First-principles data

rSCAN run on (010) orthorhombic MgPb2SSe2 surface in Imm2, 8.8 Å thick film finished: theoretical smallest direct gap = 1.371 eV
HSE06 run on K2LaReN4 in I-4, (100) surface, 15.2 Å film finished: theoretical smallest direct gap = 2.597 eV
r2SCAN run on (11-20) rhombohedral BaSiF6 surface in R-3m, 3.6 Å thick film finished: theoretical smallest direct gap = 7.447 eV
HSE06 run on (100) orthorhombic Al2PAs surface in Pca21, 10.2 Å thick film finished: theoretical smallest direct gap = 2.179 eV
HSE06 run on orthorhombic IrPTe in Pca21 finished: theoretical smallest direct gap = 2.148 eV
r2SCAN run on (010) monoclinic Ba2CaAg2S4 surface in C2/m, 8.1 Å thick film finished: theoretical smallest direct gap = 1.463 eV
PBEsol run on tetragonal Na2AgPO4 in I-42m finished: theoretical smallest direct gap = 2.490 eV
HISS run on (010) orthorhombic TlCdBr3 surface in Pnma, 8.2 Å thick film (remark: doubtful: a label or description may not fit the structure that was computed) finished: theoretical smallest direct gap = 4.963 eV